First-principles data

At the PET-OMat-S (machine-learned potential) level, orthorhombic PtPdNi5 (space group No. 44) shows a lowest ω_opt(Γ) (< 0 if imaginary) of 76.08 cm-1.
According to PBEsol, Cr3Ni2 (space group P4/mmm) (remark: doubtful) has a lowest ω_opt(Γ) (< 0 if imaginary) of 89.73 cm-1.
At the PET-OMat-S (machine-learned potential) level, rhombohedral Sn3Ge3Si2 (space group No. 160) shows a lowest ω_opt(Γ) (< 0 if imaginary) of 28.45 cm-1.
At the PET-OMat-S (machine-learned potential) level, Ag5Li4 (space group I4/mmm) shows a lowest ω_opt(Γ) (< 0 if imaginary) of 49.42 cm-1.
At the MACE-MPA-0 (machine-learned potential) level, tetragonal HfCrIr6 (space group No. 123) shows a lowest ω_opt(Γ) (< 0 if imaginary) of 94.38 cm-1.
According to r²SCAN, Fe2Co2Sn (space group R-3m) has a lowest ω_opt(Γ) (< 0 if imaginary) of 172.3 cm-1.
At the PET-MAD-S 1.6 (machine-learned potential) level, tetragonal SnGe4SeTe4 (space group No. 139) shows a lowest ω_opt(Γ) (< 0 if imaginary) of -97.57 cm-1.
At the SevenNet-0 (machine-learned potential) level, CdZn3S3Se (space group R3m) shows a lowest ω_opt(Γ) (< 0 if imaginary) of -69.34 cm-1.
According to PBEsol, tetragonal Zr2V4TaMoGe4 (space group No. 107) has a lowest ω_opt(Γ) (< 0 if imaginary) of 101.0 cm-1.
According to N12, monoclinic Ba2SrPbTe4 (space group No. 10) has a lowest ω_opt(Γ) (< 0 if imaginary) of 31.80 cm-1.
According to MACE-MPA-0 (machine-learned potential), orthorhombic Sr2Os4GeP3 (space group No. 38) has a lowest ω_opt(Γ) (< 0 if imaginary) of 70.61 cm-1.
According to rVV10, trigonal TiWS2Se2 (space group No. 164) has a lowest ω_opt(Γ) (< 0 if imaginary) of 14.18 cm-1.
At the PBEsol level, hexagonal LuAu2 (space group No. 191) (uniaxial [0001] strain of +3.6%, laterally clamped) shows a lowest ω_opt(Γ) (< 0 if imaginary) of 45.29 cm-1.
According to PET-OMat-S (machine-learned potential), YRu3Ni2 (space group P6/mmm) has a lowest ω_opt(Γ) (< 0 if imaginary) of 83.57 cm-1.
According to SevenNet-l3i5 (machine-learned potential), Ni5CdP (space group P4/mmm) has a lowest ω_opt(Γ) (< 0 if imaginary) of 114.6 cm-1.
According to PET-OMat-S (machine-learned potential), LaPt2Ga2 (space group P4/nmm) has a lowest ω_opt(Γ) (< 0 if imaginary) of 47.78 cm-1.
According to PET-OMat-S (machine-learned potential), orthorhombic RuCoNi2Al4 (space group No. 38) has a lowest ω_opt(Γ) (< 0 if imaginary) of 165.9 cm-1.
At the MACE-MPA-0 (machine-learned potential) level, NbCoNi (space group Cmcm) shows a lowest ω_opt(Γ) (< 0 if imaginary) of 99.84 cm-1.
According to PBEsol, monoclinic C4H7I2NS2 (space group No. 9) (uniaxial strain ∥ [010]: +1.6%) has a lowest ω_opt(Γ) (< 0 if imaginary) of 20.47 cm-1, an average electronic part of the relative permittivity of 3.865 and a polarization-averaged long-wavelength refractive index of 1.966.
According to MACE-MPA-0 (machine-learned potential), tetragonal Fe4Ni5 (space group No. 139) has a lowest ω_opt(Γ) (< 0 if imaginary) of 148.4 cm-1.
At the PET-MAD-S 1.6 (machine-learned potential) level, CdBe3S3Se (space group Amm2) shows a lowest ω_opt(Γ) (< 0 if imaginary) of 62.64 cm-1.
According to MACE-MPA-0 (machine-learned potential), monoclinic Mo3Te2S2 (space group No. 12) has a lowest ω_opt(Γ) (< 0 if imaginary) of 80.60 cm-1.
At the PET-OMat-S (machine-learned potential) level, Mg8S3Se4Te (space group P4/mmm) shows a lowest ω_opt(Γ) (< 0 if imaginary) of 43.36 cm-1.
At the PET-MAD-S 1.6 (machine-learned potential) level, BaMg2Si2O7 (space group C2/c) (+1.5% biaxial strain in the (001) plane) shows a lowest ω_opt(Γ) (< 0 if imaginary) of 53.38 cm-1.
At the SevenNet-0 (machine-learned potential) level, trigonal SrBiPO6 (space group No. 149) shows a lowest ω_opt(Γ) (< 0 if imaginary) of 86.80 cm-1.
According to PET-MAD-S 1.6 (machine-learned potential), orthorhombic Zr3CuN (space group No. 63) has a lowest ω_opt(Γ) (< 0 if imaginary) of 88.84 cm-1.
At the PET-OMat-S (machine-learned potential) level, monoclinic Y3Ag4Al2 (space group No. 12) shows a lowest ω_opt(Γ) (< 0 if imaginary) of 33.81 cm-1.
At the MACE-MPA-0 (machine-learned potential) level, tetragonal CaAuIn3 (space group No. 107) shows a lowest ω_opt(Γ) (< 0 if imaginary) of 39.85 cm-1.
According to MACE-MPA-0 (machine-learned potential), monoclinic Ba4Au2O (space group No. 11) has a lowest ω_opt(Γ) (< 0 if imaginary) of 10.17 cm-1.
According to PBEsol, rhombohedral Ga3AlBP5 (space group No. 160) has a lowest ω_opt(Γ) (< 0 if imaginary) of 60.18 cm-1.
According to SevenNet-l3i5 (machine-learned potential), tetragonal CaRhC (space group No. 131) (remark: doubtful: it relaxed to a cell whose proportions differ from the given one's by over 8%) has a lowest ω_opt(Γ) (< 0 if imaginary) of -49.80 cm-1.
At the PBEsol level, monoclinic MoNbAs3 (space group No. 12) shows a lowest ω_opt(Γ) (< 0 if imaginary) of 91.48 cm-1.